r2SCAN+rVV10 gives tetragonal La4SbTe2 [No. 122] a modulus of rigidity (G) of 33 GPa and a Young's modulus E of 84 GPa.

r2SCAN+rVV10 gives monoclinic Zn3TeSe2 [No. 9] a modulus of rigidity (G) of 28 GPa and a Young's modulus E of 73 GPa.

r2SCAN+U gives tetragonal Sr2CoSi2O7 [No. 113] a modulus of rigidity (G) of 43 GPa and a Young's modulus E of 112 GPa.

r²SCAN gives monoclinic scandium nickel germanide (Sc2NiGe) [No. 11] a modulus of rigidity (G) of 56 GPa and a Young's modulus E of 143 GPa.

r²SCAN gives tetragonal NiRhTeO6 [No. 102] a modulus of rigidity (G) of 100 GPa and a Young's modulus E of 260 GPa.

r²SCAN predicts that Sc2CoSi2 [C2/m] has a modulus of rigidity (G) of 84 GPa and a Young's modulus E of 205 GPa.

r²SCAN predicts that cubic magnesium rhodium arsenide (Mg4Rh7As6) [No. 229] has a modulus of rigidity (G) of 70 GPa and a Young's modulus E of 182 GPa.

r2SCAN+rVV10 predicts that rhombohedral scandium gallium sulfide (ScGa2S4) [No. 166] has a modulus of rigidity (G) of 19 GPa and a Young's modulus E of 48 GPa.

r²SCAN predicts that orthorhombic thorium tungsten silicide (ThWSi2) [No. 62] has a modulus of rigidity (G) of 73 GPa and a Young's modulus E of 188 GPa.

r²SCAN predicts that olivine-type LiInGeO4 has a modulus of rigidity (G) of 57 GPa and a Young's modulus E of 144 GPa.

r²SCAN predicts that Cd4Se3S [Pmn21] has a modulus of rigidity (G) of 15 GPa and a Young's modulus E of 42 GPa.

r2SCAN+rVV10 predicts that tetragonal Ti-Nb-In compound Ti4NbIn3 [No. 139] has a modulus of rigidity (G) of 51 GPa and a Young's modulus E of 133 GPa.

r²SCAN gives tetragonal strontium titanium oxide (Sr4Ti3O10) [No. 139] a modulus of rigidity (G) of 99 GPa and a Young's modulus E of 247 GPa.

r2SCAN+rVV10 gives tetragonal Cd2GeSe4 [No. 121] a modulus of rigidity (G) of 13 GPa and a Young's modulus E of 34 GPa.

r2SCAN+rVV10 predicts that orthorhombic calcium niobium oxide (CaNb3O6) [No. 71] has a modulus of rigidity (G) of 97 GPa and a Young's modulus E of 248 GPa.

r²SCAN predicts that trigonal Ca-Ta-Ru compound CaTa2Ru3 [No. 164] has a modulus of rigidity (G) of 93 GPa and a Young's modulus E of 238 GPa.

r²SCAN gives La2PdCu3 [Imm2] a modulus of rigidity (G) of 14 GPa and a Young's modulus E of 40 GPa.

PBEsol gives orthorhombic samarium nickel silicide (Sm3NiSi2) [No. 62] a modulus of rigidity (G) of 38 GPa and a Young's modulus E of 97 GPa.

r²SCAN gives monoclinic zirconium niobium carbide (Zr2NbC) [No. 12] a modulus of rigidity (G) of 48 GPa and a Young's modulus E of 129 GPa.

r²SCAN predicts that cubic PbPo [No. 225] has a modulus of rigidity (G) of 24 GPa and a Young's modulus E of 60 GPa.

r²SCAN gives hexagonal manganese cobalt germanide (MnCoGe) [No. 186] a modulus of rigidity (G) of 61 GPa and a Young's modulus E of 158 GPa.

r²SCAN gives WRh3 [P63/mmc] a modulus of rigidity (G) of 148 GPa and a Young's modulus E of 383 GPa.

r²SCAN predicts that tetragonal Mn-Pd compound Mn3Pd [No. 115] has a modulus of rigidity (G) of 47 GPa and a Young's modulus E of 123 GPa.

r²SCAN gives cubic Co-Fe-Ga compound Co2FeGa [No. 225] a modulus of rigidity (G) of 105 GPa and a Young's modulus E of 269 GPa.